RPBE on rescaled r²SCAN geometries predicts that an excess sulfur atom in a-Ti35Al15N50 (in one cell, at the highest saddle of the easiest endless path, with nearby atoms Al 2.25, Al 2.33, Ti 2.34, Ti 2.58, Ti 2.79 Å away, without zero-point energy) (remark: not checked against measurements; the glass itself settled at a site, which makes this unsure; a site's energy may be too low, if the glass itself settled; a most stable site has a host atom moved to another place, and a lower one may have been missed; one hop may have a higher saddle; for H in metallic glasses such barriers are mostly above the measured ones; a learned potential made the glass) has an activation energy of diffusion of 3.62 eV.
RPBE on rescaled r²SCAN geometries predicts that an excess bromine atom in a-Ta36Si14N50 (in one cell, at the highest saddle of the easiest endless path, with nearby atoms Si 2.23, Si 2.27, Ta 2.72, Ta 2.88, Ta 3.35, Ta 3.38, Ta 3.40 Å away, without zero-point energy) (remark: not checked against measurements; a most stable site has a host atom moved to another place, and a lower one may have been missed; one hop may have a higher saddle; an unconverged hop may be higher; for H in metallic glasses such barriers are mostly above the measured ones; a learned potential made the glass) has an activation energy of diffusion of 4.22 eV.
RPBE on rescaled r²SCAN geometries predicts that an excess chlorine atom in a-Mo2C (in one cell, at the highest saddle of the easiest endless path, with nearby atoms Mo 2.34, Mo 2.39, Mo 2.39, Mo 2.53, C 2.64, Mo 2.87 Å away, without zero-point energy) (remark: not checked against measurements; the glass itself settled at a site, which makes this unsure; a site's energy may be too low, if the glass itself settled; a most stable site has a host atom moved to another place, and a lower one may have been missed; an unconverged hop may be higher; for H in metallic glasses such barriers are mostly above the measured ones; a learned potential made the glass) has an activation energy of diffusion of 2.85 eV.
PBEsol on rescaled r²SCAN geometries predicts that an excess chlorine atom in a-Ti35Si22N43 (in one cell, at the highest saddle of the easiest endless path, with nearby atoms Ti 2.37, Ti 2.38, N 2.42, N 2.42, Ti 2.44, N 2.49, Ti 2.55 Å away, without zero-point energy) (remark: not checked against measurements; a site's energy may be too low, if the glass itself settled; a most stable site has a host atom moved to another place, and a lower one may have been missed; for H in metallic glasses such barriers are mostly above the measured ones; a learned potential made the glass) has an activation energy of diffusion of 3.81 eV.